First-principles data

Co2BeGe in Fm-3m, No. 225 was studied in DFT-r2SCAN, where its permittivity at 633 nm (ε1) equals 1.6 and its permittivity at 633 nm (ε2) equals 18.